{"formula": "(213̄4)-oriented La₃ScO₆ surface", "sg": "R3̄, no. 148", "case": "outermost layer LaO, subsurface LaO and O, from the bulk band edges", "xc": "HSE", "electron affinity [eV]": -0.26}
{"formula": "Mn₃Sb₂O₄I₄", "sg": "Cmce, no. 64", "xc": "r2SCAN+U+rVV10", "energy cost of exfoliation per unit area (ΔE_exf) [meV/Å^2]": 14.6, "per-atom exfoliation energy [meV/atom]": 55, "ionisation energy I of the free-standing layer [eV]": 5.91}
{"formula": "Si₂N₂O", "sg": "Cmc2₁, no. 36", "case": "fluorine substituting for oxygen complexed with a silicon monovacancy (FO–VSi)", "xc": "HSE", "remark": "the host may rearrange around F_O–v_Si(0); v_Si can rearrange into a lower defect", "binding energy of the complex (F_O⁺ + V_Si⁻ ⇌ (F_O-V_Si)⁰, energy released on pairing) [eV]": 3.87}
{"formula": "Zr3Ru4Sb", "sg": "R-3m", "case": "(10-11) surface, ending in half a plane of Sb over Ru", "xc": "r²SCAN", "azimuthally averaged tensile surface stress [N/m]": 2.3}